Simulation summary

When La2YInN (lanthanum yttrium indium nitride) (P4/mmm) is calculated with r2SCAN+rVV10, the permittivity at 633 nm (ε1) is -1.5 and the permittivity at 633 nm (ε2) is 17. When Ag2Zn5 (C2/m) is calculated with r2SCAN, the permittivity at 633 nm (ε1) is -22 and the permittivity at 633 nm (ε2) is 22. When HfMo2Be9 intermetallic (R-3m) is calculated with r2SCAN, the permittivity at 633 nm (ε1) is 1.4 and the permittivity at 633 nm (ε2) is 31. We ran r2SCAN on TaNb12Sb3 (tantalum niobium antimonide) (Pmmm) and found that its permittivity at 633 nm (ε1) is -0.66 and its permittivity at 633 nm (ε2) is 28. When V2Ir9Cu intermetallic (P4/mmm) is calculated with r2SCAN, the permittivity at 633 nm (ε1) is -15 and the permittivity at 633 nm (ε2) is 51. When Pd4PtAu4 (I4/mmm) is calculated with r2SCAN, the permittivity at 633 nm (ε1) is -11 and the permittivity at 633 nm (ε2) is 17. When TaCuGa intermetallic (I4/mmm) is calculated with r2SCAN, the permittivity at 633 nm (ε1) is 5.7 and the permittivity at 633 nm (ε2) is 18. We ran r2SCAN on In3Ga8Al3 intermetallic (Immm) and found that its permittivity at 633 nm (ε1) is -50 and its permittivity at 633 nm (ε2) is 30. We ran r2SCAN+rVV10 on Sc4C2F3 (P-3m1) and found that its permittivity at 633 nm (ε1) is 7.0 and its permittivity at 633 nm (ε2) is 1.2. When Hf6ZrTi2 intermetallic (P6/mmm) is calculated with r2SCAN, the permittivity at 633 nm (ε1) is 4.1 and the permittivity at 633 nm (ε2) is 24. When La3Rh8Sn (R3m) is calculated with r2SCAN, the permittivity at 633 nm (ε1) is -10 and the permittivity at 633 nm (ε2) is 24. We ran r2SCAN on Ca3Mg4In4 intermetallic (Immm) and found that its permittivity at 633 nm (ε1) is -6.0 and its permittivity at 633 nm (ε2) is 29. When WRh4Pt4 intermetallic (P1) is calculated with r2SCAN, the permittivity at 633 nm (ε1) is -19 and the permittivity at 633 nm (ε2) is 39. We ran r2SCAN on PdAgZn4 intermetallic (Cmmm) and found that its permittivity at 633 nm (ε1) is -16 and its permittivity at 633 nm (ε2) is 12. When LaY2P3 (lanthanum yttrium phosphide) (Immm) is calculated with r2SCAN, the permittivity at 633 nm (ε1) is 8.2 and the permittivity at 633 nm (ε2) is 9.3. We ran r2SCAN on Ca2Rh3IrGa4 intermetallic (P-4m2) and found that its permittivity at 633 nm (ε1) is -8.3 and its permittivity at 633 nm (ε2) is 20.